Calculated properties

compound & symmetry & functional & result \\
\hline
CuNiO2 & No. 115 & DFT-PBEsol & lattice constant a 2.832 Å; lattice constant c 10.11 Å; density 6.320 g/cm³; mean distance to the nearest neighbour 1.890 Å \\
ZrGeSi4N8 & No. 6 & DFT-PBEsol & static dielectric constant 10.4 \\